Simulation summary

We ran HSE06 on r2SCAN geometries on an O atom (bonded to 2 In and 1 Ga; 3.15 Å from the defect) at an O vacancy holding one H (charge +1; as H on metal; the missing O was bonded to 1 In and 3 Zn; nearest metals Zn at 1.8 Å, Zn at 2.0 Å, In at 2.2 Å, Zn at 2.6 Å and Ga at 3.3 Å) in amorphous InGaZnO4 (remark: such values missed their lab check; a learned potential made the glass) and found that its quadrupole coupling C_Q of ¹⁷O is 5.86 MHz.